In3Ga3Al2N8 (#6) by MACE-MPA-0 (machine-learned potential) -> ΔH_mix relative to Ga3AlN4 (Pmc21) and In3AlN4 (Pmc21) 14.19 meV atom⁻¹